DFT (PBE) predicts that a two-dimensional (2D) nanosheet of ordered MoS1.5Te0.5 (biaxially strained in plane by -1.5%) has a hole effective mass mh* harmonically averaged over directions of 3.984 m_e.
DFT (r2SCAN) gives rhombohedral NaBe2BO3F2 [No. 155] (remark: doubtful: it relaxed to a cell whose proportions differ from the given one's by over 8%) a hole effective mass mh* harmonically averaged over directions of 2.377 m_e.
DFT (PBE) predicts that Sn2Zn3O5 [Imm2] (remark: doubtful) has a hole effective mass mh* harmonically averaged over directions of 1.726 m_e.
DFT (PBE) gives Sc6InN7 [R-3m] (+1.5% uniaxial strain along [11-20]) (remark: doubtful: the gap is so narrow that the bands may be inverted) a hole effective mass mh* harmonically averaged over directions of 0.398 m_e.
DFT (PBE) predicts that La2FeGaO6 [R-3] (remark: not the ground state; doubtful) has a hole effective mass mh* harmonically averaged over directions of 1.122 m_e.
DFT (PBEsol) gives rhombohedral NaSbS3 [No. 161] a hole effective mass mh* harmonically averaged over directions of 2.791 m_e.
PBE+D3(BJ) predicts that rhombohedral LiAgCl2 (lithium silver chloride) [No. 166] (uniaxially strained by -3% along [0001], zero transverse strain) has a hole effective mass mh* harmonically averaged over directions of 0.959 m_e, an energy difference ΔE with respect to the unstrained lattice of 3.570 meV atom⁻¹ and an applied uniaxial stress (σ > 0 for tension) of -2.058 GPa.
DFT (PBEsol) predicts that tetragonal Sr3HfTi2O9 (strontium hafnium titanium oxide) [No. 123] (uniaxially strained by +2.4% along [001], zero transverse strain) has a hole effective mass mh* harmonically averaged over directions of 1.665 m_e, an energy difference ΔE with respect to the unstrained lattice of 7.095 meV atom⁻¹ and an applied uniaxial stress (σ > 0 for tension) of 7.618 GPa.
optB88-vdW gives trigonal HfSnSe4 (hafnium tin selenide) [No. 164] (biaxially strained by -1.6% in the (0001) plane) (remark: doubtful: the gap is so narrow that the bands may be inverted) a hole effective mass mh* harmonically averaged over directions of 0.268 m_e.
DFT (LDA) predicts that tetragonal SrSnO2 (strontium tin oxide) [No. 99] has a hole effective mass mh* harmonically averaged over directions of 0.653 m_e.
LAK gives Zn2SnO4 [Pbam] (-0.5% biaxial strain in the (001) plane) (remark: doubtful) a hole effective mass mh* harmonically averaged over directions of 2.377 m_e.
DFT (PBE) gives tetragonal BaCaLuAsO6 [No. 131] (under biaxial strain of +2% in the (001) plane, other dimensions fixed) (remark: doubtful) a hole effective mass mh* harmonically averaged over directions of 1.328 m_e and an energy difference ΔE with respect to the unstrained lattice of 10.51 meV atom⁻¹.
DFT (PBEsol) predicts that monoclinic Cd3Zn2S3Se2 [No. 8] has a hole effective mass mh* harmonically averaged over directions of 0.249 m_e.
WC gives CdZn4Se5 [R3m] (-1% biaxial strain in the (0001) plane) a hole effective mass mh* harmonically averaged over directions of 0.325 m_e.
DFT (LDA) gives InGaAl2N4 [P-42m] (+1.6% uniaxial strain along [001], other dimensions held) a hole effective mass mh* harmonically averaged over directions of 0.470 m_e.
DFT (PBE) predicts that monoclinic Ta2O5 (tantalum oxide) [No. 12] (biaxially strained by -1.5% in the (001) plane) (remark: doubtful) has a hole effective mass mh* harmonically averaged over directions of 1.067 m_e.